formula	case	method	isotropic ¹¹B hyperfine coupling a [MHz]	axial ¹¹B hyperfine coupling b (A∥ = a + 2b) [MHz]	quadrupole coupling eQVzz/h of ¹¹B [MHz]	net spin on the atom (in its Voronoi cell) [electrons]
hexagonal boron nitride	vacancy–O complex (V_B–O_N), at the measured lattice, charge -1, spin 1/2, about C2v symmetry, nucleus: B with 3 N at 1.40 to 1.49 Å, 1.4 Å from the atom with the most spin, mean of 2 alike	PBEsol on HSE06 geometries	11.0	4.93	3.15	0.015